Computed values

RPBE predicts that ZrTa (space group Cmmm, no. 65) has a transverse speed of sound in a polycrystal of 1.720 km/s and an elastic Debye temperature of 211.0 K.